{"formula": "Mo2WTa (010) surface", "sg": "Imm2", "case": "d_slab = 9.0 Å", "xc": "vdW-DF-cx", "electron work function [eV]": 4.4}
{"formula": "Ni2Nb (10-10) surface", "sg": "P63/mmc", "case": "d_slab = 4.1 Å", "xc": "DFT (PBEsol)", "electron work function [eV]": 4.3}
{"formula": "MoO2 (110) surface", "sg": "Fm-3m", "case": "d_slab = 8.7 Å", "xc": "DFT (PBEsol)", "electron work function [eV]": 3.9, "expt.": "MoO2 (P21/c): work function = 5.9 eV (photoemission spectroscopy)"}
{"formula": "Ni4MnGe (100) surface", "sg": "C2/m", "case": "d_slab = 11.2 Å", "xc": "r2SCAN meta-GGA", "electron work function [eV]": 4.3}